DFT results

Task: estimate the PW91 result for AuHfSeTe (R3m, #160) (at 8 GPa).
Answer: DOS near EF (about ±0.2 eV) 0.591 states/eV per atom and average vF 5.034 10⁵ m/s

Task: estimate the LDA result for MnFe2Ni3 (P4/mmm) (+0.8% biaxial strain in the (001) plane).
Answer: DOS near EF (about ±0.2 eV) 1.196 states/eV per atom, spin polarisation near the Fermi level -20.16 %, largest local spin magnetic moment μ_spin 2.167 μB, elastic strain energy 1.616 meV per atom and average in-plane stress (tensile positive) 2.762 GPa

Task: estimate the PBE+D3(BJ) result for Se4TaV (P-6m2, #187).
Answer: DOS near EF (about ±0.2 eV) 0.627 states/eV per atom, spin polarisation near the Fermi level -22.63 % and largest local spin magnetic moment μ_spin 0.829 μB

Q: What does GGA-PBEsol give for CMo2N2Nb (Pm, #6) (-3.6% biaxial strain in the (001) plane)?
A: The DOS near EF (about ±0.2 eV) is 0.360 states/eV per atom, the elastic strain energy is 39.42 meV per atom and the average in-plane stress (tensile positive) is -16.37 GPa.

Task: estimate the rev-vdW-DF2 result for InNaO (P4/mmm, #123).
Answer: DOS near EF (about ±0.2 eV) 0.236 states/eV per atom and average vF 5.810 10⁵ m/s

Q: What does revTPSS give for Si7C3 (R3m) (+1.5% biaxial strain in the (0001) plane)?
A: The DOS near EF (about ±0.2 eV) is 0.190 states/eV per atom.

Task: estimate the r²SCAN result for ScMn5Sn2C2 (I4/mmm).
Answer: DOS near EF (about ±0.2 eV) 0.469 states/eV per atom, spin polarisation near the Fermi level -29.50 % and largest local spin magnetic moment μ_spin 3.553 μB

Q: What does r²SCAN give for Ba2TiNbO6 (P4/mmm) (-1% biaxial strain in the (001) plane)?
A: The DOS near EF (about ±0.2 eV) is 0.208 states/eV per atom.